DFT results

Formula	Space group	Functional	Remark	Result
Cs2NaFeF6	Fm-3m	r2SCAN	-	largest atomic moment 4.04 μB; magnetisation 0.00 T; lead of parallel spins over the best other order -1 meV per magnetic atom
Sm6ReO12	P2_1/c	r2SCAN	4f moments left out; the magnetic order is undecided	largest atomic moment 0.40 μB; magnetisation 0.04 T; lead of parallel spins over the best other order 0.0 meV per magnetic atom
TiTa2N3	P6_3/mmc	r2SCAN	-	largest atomic moment 0.47 μB; magnetisation 0.00 T; size of the spin polarisation at Fermi level 0.00 %; lead of parallel spins over the best other order -9 meV per magnetic atom
Pb4Bi3Fe2Cr3O16	Cm	r²SCAN+U	-	largest atomic moment 3.75 μB; magnetisation 0.00 T; lead of parallel spins over the best other order -40 meV per magnetic atom